Computed values

C [Fd-3m], Si on C's site next to a vacancy of C, charge 0, spin 1, about D3d symmetry by DD-PBE0 on HSE06 geometries (remark: such values missed their lab check; not corrected for spin contamination) → ZFS parameter D (spin-spin only) 855 MHz, magnitude of the zero-field splitting parameter E (spin-spin contribution only) 0.00 MHz